With HSE03, we obtain for rhombohedral Cl<sub>12</sub>Cs<sub>4</sub>GeTi (R-3m) (at 8 GPa) a calculated VBM–CBM gap of 3.13 eV. With r²SCAN, we obtain for monoclinic ordered Si<sub>0.5</sub>Ge<sub>0.5</sub> (P2<sub>1</sub>/m) (-1% biaxial strain in the (001) plane) a wavenumber of the lowest-lying optical phonon at the Brillouin zone centre (negative if imaginary) of 88.36 cm-1.